Simulation summary

## a Ge vacancy near the interface of Al2O3 on Ge(001), 4.7 Å into the Ge from interface 1, the upper (001) face of Ge against Al2O3, at a site bonded to 4 Ge
hybrid DFT (HSE06) results
remark: one site in one model; one charge is only metastable; includes a wider rearrangement of the stack; not converged with the cell's size; this method missed its lab check
vertical charge transition level above the Ge VBM (charge -3 → -4): 0.99 eV
reorganisation energy released in charge state -4 after vertical charge transition from -3: 0.11 eV
vertical charge transition level above the Ge VBM (charge -4 → -3): 0.77 eV
reorganisation energy released in charge state -3 after vertical charge transition from -4: 0.10 eV
mass-weighted displacement ΔQ between charge states -3 and -4: 2.0 amu^½ Å

## Ge DB with Ge_2O backbonding near the SiO2/Ge(001) interface, 0.6 angstroms inside the germanium from interface 1
hybrid DFT (HSE06) results
remark: one site in one model; a metastable level; this method failed its lab check on Si and SiC
vertical charge transition level above the Ge VBM (charge 0 → -1): 0.55 eV
reorganisation energy released in charge state -1 after vertical charge transition from 0: 0.52 eV
mass-weighted displacement ΔQ between charge states 0 and -1: 4.9 amu^½ Å